r2SCAN gives wurtzite GaN with Zn on 12.5% of the cation sites and W on 4.17% of the cation sites (stress-free, one quasi-random Ga40Zn6W2N48 cell) (remark: not checked against measurements) an electromechanical coupling kt² of 1.3 %.
PBEsol predicts that Zn-Si co-doped wurtzite Al₀.₇₅Sc₀.₂₅N with 8.33% Zn and 8.33% Si on the cation sites (fully relaxed, single Al₂₈Sc₁₂Si₄Zn₄N₄₈ SQS) (remark: the same calculation in r2SCAN+rVV10 missed its lab check) has an electromechanical coupling kt² of 15.3 %.
r2SCAN+rVV10 gives wurtzite Al₀.₇₅Sc₀.₂₅N doped with Zr (6.25% of cation sites), charge-compensated by cation vacancies (2.08% of cation sites) ((0001) film, ε_xx = ε_yy = +2%, single SQS cell (Al₃₂Sc₁₂Zr₃N₄₈)) (remark: this method missed its lab check; functionals disagree widely) an electromechanical coupling kt² of 29.3 %.
HSE06 predicts that Hf,C-codoped wurtzite Al₀.₆₇Sc₀.₃₃N with 4.17% of the cation sites occupied by Hf and 4.17% of the anion sites by C (fully relaxed, single Al₃₀Sc₁₆Hf₂C₂N₄₆ SQS) (remark: the same calculation in r2SCAN+rVV10 missed its lab check) has an electromechanical coupling kt² of 25.0 %.
r2SCAN+rVV10 gives ZnO (wurtzite), Mg content 66.7% of cation sites ((0001) film, ε_xx = ε_yy = -2%, single SQS cell (Mg₃₂Zn₁₆O₄₈)) (remark: not checked against measurements) an electromechanical coupling kt² of 11.3 %.
LDA predicts that wurtzite AlN with O on 12.5% of the anion sites and compensating vacancies on 4.17% of the cation sites (stress-free, Al46N42O6 cell) (remark: the same calculation in r2SCAN+rVV10 missed its lab check) has an electromechanical coupling kt² of 7.6 %.
LDA gives GaN (wurtzite), Gd content 33.3% of cation sites ((0001) film, ε_xx = ε_yy = 0%, single SQS cell (Ga₃₂Gd₁₆N₄₈)) (remark: not checked against measurements) an electromechanical coupling kt² of 8.6 %.
r2SCAN gives GaN (wurtzite), Lu content 16.7% of cation sites (fully relaxed, single Ga₄₀Lu₈N₄₈ SQS) (remark: not checked against measurements) an electromechanical coupling kt² of 4.4 %.
LDA gives Mg-Ta co-doped wurtzite AlN with 25% Mg and 12.5% Ta on the cation sites ((0001) film, ε_xx = ε_yy = 0%, single SQS cell (Al₃₀Mg₁₂Ta₆N₄₈)) (remark: the same calculation in r2SCAN+rVV10 missed its lab check) an electromechanical coupling kt² of 19.0 %.
r2SCAN predicts that Al₀.₆₇Sc₀.₃₃N (wurtzite), Y content 16.7% of cation sites ((0001) film, ε_xx = ε_yy = 0%, single SQS cell (Al₂₄Sc₁₆Y₈N₄₈)) (remark: the same calculation in r2SCAN+rVV10 missed its lab check) has an electromechanical coupling kt² of 25.2 %.
LDA gives AlN (wurtzite), In content 16.7% of cation sites ((0001) film, ε_xx = ε_yy = +2%, single SQS cell (Al₄₀In₈N₄₈)) (remark: the same calculation in r2SCAN+rVV10 missed its lab check) an electromechanical coupling kt² of 10.6 %.
r2SCAN gives Ca-Ta co-doped wurtzite AlN with 4.17% Ca and 2.08% Ta on the cation sites (fully relaxed, single Al₄₅Ca₂TaN₄₈ SQS) (remark: the same calculation in r2SCAN+rVV10 missed its lab check) an electromechanical coupling kt² of 7.6 %.